At the r²SCAN+rVV10 level, the etch step *OH + *OH → *O + H2O(g) (H2O forming from OH and a neighbouring OH; once the site has reacted with 2 HCl) on bare (1-102)-oriented α-Al<sub>2</sub>O<sub>3</sub> surface (1.22 nm² surface cell) (remark: not checked against measurements; the initial surface may have a lower form) shows a reaction energy E<sub>rxn</sub> with the separated products as the final state of 4.06 eV and a reaction energy to the adsorbed products, before desorption of 1.48 eV.
At the r²SCAN+rVV10 level, an N dangling bond (backed by two Si) near the interface of Si3N4 on GaN(1-100) (3.4 Å into the amorphous Si3N4 from interface 2, total charge 0, reaction: N• + H2 → N-H + H) (remark: one path at one site in one model; the released atom ends up bonded, not free; more than one step, with one saddle converged; not checked against measurements) shows a forward activation energy of 0.10 eV.